Simulation summary

We ran PBE on Hf2TaFe3Sb3 in Imm2 and found that its E_form is -0.34 eV per atom.
When BeIn2S4 in Pnma is calculated with r2SCANh, the E_form is -0.90 eV per atom.
We ran r2SCAN on cubic K2TeCl6 and found that its E_form is -1.44 eV per atom.
When Fe5F14 in P-1 is calculated with r2SCAN+U, the E_form is -2.59 eV per atom.
We ran PBE on Sr2BeAs2 in Ibam and found that its E_form is -0.93 eV per atom.
When TlCuMnTe2 in I-4m2 is calculated with r2SCAN+rVV10, the E_form is -0.37 eV per atom.
We ran r2SCAN on cubic antiperovskite Sr3SbN and found that its E_form is -1.13 eV per atom.
We ran r2SCAN on HfVSi in P4/nmm and found that its E_form is -0.78 eV per atom.
When Ti2TaGeB4 in P3m1 is calculated with r2SCAN, the E_form is -0.87 eV per atom.
When Hf5Pd3 in P63/mcm is calculated with r2SCAN, the E_form is -0.44 eV per atom.
We ran r2SCAN on La2CoCrO6 in Fm-3m and found that its E_form is -2.84 eV per atom.
We ran r2SCAN on TiCuAl in Imma and found that its E_form is -0.39 eV per atom.